Calculated properties

Q: What does ωB97M(2)//PBE0-D3(BJ) give for the gas-phase reaction Zr(nBu)(NMe2)3 → ZrH(NMe2)3 + C4H8 (C4H8: 1-butene) (remark: not checked against measurements)?
A: The HTS − H_reactants at 298 K, single step is 127.5 kJ mol⁻¹.

Q: What does CCSD(T)//PBE0-D3(BJ) give for the gas-phase reaction MgCp2 + H2O → MgCp(OH) + CpH (remark: not checked against measurements; the saddle lies below the separated products; the barrier from the reactants' complex may be much higher)?
A: The enthalpy of activation at 298 K (one step, relative to separated reactants) is 27.4 kJ mol⁻¹.

Q: What does r2SCAN-D4//PBE0-D3(BJ) give for the gas-phase reaction VCl4 + NH3 → VCl3(NH2) + HCl (remark: not checked against measurements; the barrier from the reactants' complex may be much higher)?
A: The enthalpy of activation at 298 K (one step, relative to separated reactants) is 55.5 kJ mol⁻¹.

Task: estimate the r2SCAN-D4//ωB97X-D3(BJ) result for the silyl-transfer reaction Ni(CH₂CHCH₂)₂ + Si₂H₆ → Ni(CH₂CHCH₂)(SiH₃) + SiH₃CH₂CHCH₂ in the gas phase (remark: not checked against measurements; the saddle lies below the separated products).
Answer: singlet TS enthalpy relative to isolated reactants (T = 298 K) 1.4 kJ mol⁻¹

Task: estimate the ωB97M-V//ωB97X-D3(BJ) result for the SiH₂I + HI abstraction channel of the gas-phase H + SiH₂I₂ reaction (remark: this method missed its lab check on activation energies).
Answer: 298 K activation enthalpy for the doublet channel measured from the separated-reactant asymptote 22.7 kJ mol⁻¹

Task: estimate the r2SCAN-D4//PBE0-D3(BJ) result for the gas-phase reaction Zr(tBu)Cl3 → ZrHCl3 + Me2C=CH2 (remark: not checked against measurements; the saddle lies below the separated products).
Answer: HTS − H_reactants at 298 K, single step 115.3 kJ mol⁻¹

Task: estimate the CCSD(T)//ωB97X-D3(BJ) result for the gas-phase oxidative-addition pathway from IrCl₃ + HCl to IrHCl₄ (remark: the same calculation in ωB97M-V missed its lab check on activation energies; strong spin-orbit coupling is left out; its basis overbinds saddles with such heavy atoms, so the barrier is probably too low).
Answer: ΔH‡(298 K) relative to separated reactants on the triplet surface -4.3 kJ mol⁻¹

Q: What does ωB97M-V//ωB97X-D3(BJ) give for the gas-phase protolysis Ir(acac)(CO)2 + HCOOH → Ir(HCOO)(CO)2 + Hacac (Hacac: acetylacetone (enol), acac: acetylacetonate) (remark: this method missed its lab check on activation energies; the saddle lies below the separated products; a lower saddle may exist)?
A: The singlet TS enthalpy relative to isolated reactants (T = 298 K) is 28.0 kJ mol⁻¹.

Q: What does r2SCAN-D4//PBE0-D3(BJ) give for the gas-phase reaction MoOBr3 + NH3 → MoOBr2(NH2) + HBr (remark: not checked against measurements; the saddle lies below the separated products; the barrier from the reactants' complex may be much higher)?
A: The enthalpy of activation at 298 K (one step, relative to separated reactants) is 48.1 kJ mol⁻¹.

Task: estimate the CCSD(T)//PBE0-D3(BJ) result for the gas-phase reaction La(OEt)3 + H2O → La(OH)(OEt)2 + EtOH (remark: not checked against measurements; the saddle lies below the separated products; the reactants first form a complex; the barrier from the reactants' complex may be much higher).
Answer: enthalpy of activation at 298 K (one step, relative to separated reactants) -65.5 kJ mol⁻¹

Q: What does ωB97M-V//ωB97X-D3(BJ) give for the gas-phase reaction WCl5 + Si(OH)(OSiH3)3 → W(OH)Cl4 + SiCl(OSiH3)3 (second reactant: a molecular model of a lone silanol; surface modeled: silica) (remark: not checked against measurements; strong spin-orbit coupling is left out)?
A: The 298 K activation enthalpy for the doublet channel measured from the separated-reactant asymptote is 18.3 kJ mol⁻¹.

Q: What does PW6B95-D3(BJ)//ωB97X-D3(BJ) give for the gas-phase abstraction Zn(CH3)2 + OH → Zn(CH2)(CH3) + H2O (remark: the same calculation in ωB97M-V missed its lab check on activation energies)?
A: The 298 K activation enthalpy for the doublet channel measured from the separated-reactant asymptote is -19.0 kJ mol⁻¹.

Task: estimate the ωB97M-V//PBE0-D3(BJ) result for the gas-phase reaction Co(MeCp)2 + HF → Co(MeCp)F + MeCpH (remark: not checked against measurements; unsure, as CCSD(T) disagrees; a ground state's spin is unsure; the products need a change of spin; the barrier from the reactants' complex may be much higher).
Answer: enthalpy of activation at 298 K (one step, relative to separated reactants) 78.7 kJ mol⁻¹, ΔG‡ (298 K, 1 bar), one step, relative to separated reactants 117 kJ mol⁻¹, ΔG‡ (500 K, 1 bar), one step, relative to separated reactants 146 kJ mol⁻¹ and ΔG‡ (700 K, 1 bar), one step, relative to separated reactants 175 kJ mol⁻¹

Task: estimate the ωB97M-V//ωB97X-D3(BJ) result for the gas-phase silylation Cu(hfac)(vtms) + SiH4 → Cu(SiH3)(vtms) + Hhfac (Hhfac: hexafluoroacetylacetone (enol), hfac: hexafluoroacetylacetonate, vtms: vinyltrimethylsilane, SiC5H12) (remark: not checked against measurements; the saddle lies below the separated products).
Answer: singlet TS enthalpy relative to isolated reactants (T = 298 K) 137.5 kJ mol⁻¹

Q: What does CCSD(T)//ωB97X-D3(BJ) give for the gas-phase protolysis MoO2F2 + CH3OH → MoO2(CH3O)F + HF (remark: the same calculation in ωB97M-V missed its lab check on activation energies; its basis overbinds saddles with such heavy atoms, so the barrier is probably too low)?
A: The singlet TS enthalpy relative to isolated reactants (T = 298 K) is -1.7 kJ mol⁻¹.

Task: estimate the ωB97M-V//ωB97X-D3(BJ) result for the gas-phase reaction HfCpCl3 + Si(OCH3)(OSiH3)3 → Hf(OSi(OSiH3)3)CpCl2 + CH3Cl (second reactant: a molecular model of a methoxy group; surface modeled: silica) (remark: not checked against measurements).
Answer: singlet TS enthalpy relative to isolated reactants (T = 298 K) 171.4 kJ mol⁻¹

Task: estimate the ωB97M-V//ωB97X-D3(BJ) result for the gas-phase reaction Hf(CH3O)3Cp + SiF(OH)(OSiH3)2 → Hf(OSiF(OSiH3)2)(CH3O)3 + CpH (second reactant: a molecular model of a silanol beside a fluoride; surface modeled: silica) (remark: not checked against measurements).
Answer: singlet TS enthalpy relative to isolated reactants (T = 298 K) 16.9 kJ mol⁻¹

Task: estimate the r2SCAN-D4//PBE0-D3(BJ) result for the gas-phase reaction Nb((CH3)3CN)(N(CH3)2)3 → Nb((CH3)3CN)(CH3NCH2)(N(CH3)2) + HN(CH3)2 (remark: the same calculation in ωB97M-V missed its lab check on main-group barriers; the saddle lies below the separated products).
Answer: transition-state enthalpy relative to reactants at 298 K, one step 135.8 kJ mol⁻¹

Task: estimate the CCSD(T)//PBE0-D3(BJ) result for the gas-phase reaction AsH2(tBu) → AsH + isobutane (remark: not checked against measurements; the products need a change of spin).
Answer: HTS − H_reactants at 298 K, single step 201.8 kJ mol⁻¹

Q: What does CCSD(T)//PBE0-D3(BJ) give for the gas-phase reaction HfCp(NMe2)3 + NH3 → HfCp(NH2)(NMe2)2 + HNMe2 (remark: not checked against measurements; the barrier from the reactants' complex may be much higher)?
A: The enthalpy of activation at 298 K (one step, relative to separated reactants) is 30.0 kJ mol⁻¹.

Task: estimate the r2SCAN-D4//ωB97X-D3(BJ) result for the gas-phase reaction SiCl3(CH2CH2CH3) + cyclo[CH2SiH2CH2SiH2] → SiCl2(CH2CH2CH3)(CH2SiH2CH2SiH2Cl) (second reactant: a molecular model of a carbosilane ring of two Si; surface modeled: a low-k organosilicate) (remark: not checked against measurements).
Answer: singlet TS enthalpy relative to isolated reactants (T = 298 K) 176.9 kJ mol⁻¹

Task: estimate the CCSD(T)//ωB97X-D3(BJ) result for the bimolecular gas-phase abstraction step CH₃ + IrCl₃ → CH₃Cl + IrCl₂ (remark: the same calculation in ωB97M-V missed its lab check on activation energies; strong spin-orbit coupling is left out; its basis overbinds saddles with such heavy atoms, so the barrier is probably too low).
Answer: ΔH‡(298 K) from separated reactants on the quartet surface 9.1 kJ mol⁻¹

Q: What does PW6B95-D3(BJ)//ωB97X-D3(BJ) give for the exchange reaction SiH₃N(CH₃)₂(g) + AlI₃(g) → SiH₂IN(CH₃)₂(g) + AlHI₂(g) (remark: not checked against measurements; the saddle lies below the separated products)?
A: The singlet TS enthalpy relative to isolated reactants (T = 298 K) is 15.4 kJ mol⁻¹.

Q: What does CCSD(T)//PBE0-D3(BJ) give for the gas-phase reaction BH2Me → BH + CH4 (remark: not checked against measurements)?
A: The HTS − H_reactants at 298 K, single step is 386.7 kJ mol⁻¹.